Computed values

Task: estimate the RPBE result for the (001) surface of LiPrP (space group P4/nmm).
Answer: carbon adsorption energy calculated with the RPBE functional 2.57 eV

Task: estimate the r²SCAN result for a (112) slab of TaW₂B₄ (space group #71).
Answer: r2SCAN molecular adsorption energy of CO₂ -0.97 eV